{"formula": "In2 Ir2 Sr1", "sg": "Fmmm", "xc": "PBEsol", "V/N [Å^3/atom]": 22.0}